Calculated properties

At the one-shot HSE06 on r2SCAN+rVV10 orbitals and geometries level, an isolated slab with 8 metal-atom layers built from bulk P42/nmc Hf₀.₅Zr₀.₅O₂ in the (112) orientation (indexed on a 3.6 × 3.6 × 5.2 Å cell, Hf and Zr in alternate planes, with 1 HCl taken up on each face per 37 Å² cell) (remark: not checked against measurements) shows a total energy of the corresponding bulk phase relative to the bulk m-phase (P21/c) of 125.9 meV per cation.